First-principles data

amorphous-phase InGaZnO₄, O vacancy (charge +1; the missing O was bonded to 2 In and 2 Zn; nearest metals In at 2.1 Å, Zn at 2.4 Å, In at 2.4 Å, Zn at 2.8 Å and Zn at 3.8 Å) by r2SCAN (remark: not checked against measurements; a learned potential made the glass; it may ionize in a larger cell; this form is never the stable one in HSE06) => standard deviation of the whole ESR pattern from In, Ga and H hyperfine splittings 436.7 mT, standard deviation of the whole ESR pattern from In, Ga and H hyperfine splittings (without the nucleus that adds most) 62.5 mT, participation ratio of the spin (as a share of a cell of about 170 atoms) 0.066